Simulation summary

| Formula | Case | Theory | Remark | log k (base 10, k in s⁻¹) for the surface reaction from the adsorbed state at 400 °C |
|---|---|---|---|---|
| methylated amorphous SiO2 (a model of SiOCH), with 2.8 Si-CH3 and 1.4 OH per nm² | reaction O-[C3H9Si]* + TiBr4 → O-TiBr3* + [C3H9Si]Br at a full inhibitor layer of (dimethylamino)trimethylsilane (bound by SiMe3(NMe2) + H* → SiC3H9* + C2H7N; 0.7 per nm²), 1.45 nm² cell, gas at 10 Pa | transition-state theory on optB88-vdW//r²SCAN+rVV10 | not checked against measurements; one patch of a glass that a learned potential made; the slab may have a lower form; with estimated vibrations | -0.7 |